DFT results

Ce2BiN2 (I4/mmm) was studied in r2SCAN meta-GGA, where its ΔEf equals -1.48 eV atom⁻¹.

Within DFT (PBEsol), 1.4 um InP (dopant conc. 1.5E+16 cm-3) is found to have an energy above the parent binary compounds of 0.0 meV/atom.

a (114)-oriented Ca3Si4 surface (Imma) was studied in r2SCAN meta-GGA, where its surface formation energy equals 0.70 J/m².

copper-doped SnS with a dopant concentration of 10^19.6 cm⁻³, grown at 500 °C and anion share 0.98 was studied in VASP (PBEsol), where its log₁₀ of the valence-band hole concentration in cm⁻³ equals 19.80, its log10 of the compensating charge concentration in cm⁻³ equals 17.03 and its chemical potential excess over saturation equals 0.0377 eV.

Within a learned potential, on slabs that it relaxed and DFT didn't, TmScS3 (R-3) is found to have a ⟨γ⟩_Wulff (MLIP-relaxed slabs, not DFT-relaxed) of 0.69 J/m², a surface area share of the dominant form in the equilibrium morphology (slabs relaxed by ML potential, not DFT) of 43 %, a Wulff shape flatness (MLIP-relaxed slabs, no DFT relaxation) of 1.68, a Wulff shape elongation (MLIP-relaxed slabs, no DFT relaxation) of 1 and a Wulff shape sphericity (MLIP-relaxed slabs, no DFT relaxation) of 0.86.

CsRbH2 (Fm-3m) (ion: H, by: vacancy, directions: 3) was studied in r2SCAN+rVV10 (on a learned potential's structures, which DFT didn't relax again where its forces were small, with any size correction from that potential's own relaxations), where its 3D H vacancy migration barrier equals 0.22 eV.

Within r2SCAN+rVV10, Cs2SnCl4 (I4/mmm) is found to have a ΔEf of -1.87 eV atom⁻¹.

K2La2Bi2O (I4/mmm) was studied in r2SCAN+rVV10, where its calculated band gap equals 0.00 eV.

Si: the Si(001) surface with 2 P and 4 H added, structure 09bdff was studied in our DFT code (PBEsol), where its E_rel (start = 0) equals -0.36 eV.

Within r2SCAN+rVV10, a (110)-oriented Pt3O4 surface (Pm-3n) is found to have a vacuum work function of 6.12 eV.

Within DFT (PBEsol), the Pt/Co3/Ag1 heterostructure is found to have an areal strain energy of the magnetic and capping films of 2.50 J/m².

The (201) surface of CaPtGe (Pnma) was studied in r2SCAN meta-GGA, where its surface formation energy equals 1.02 J/m².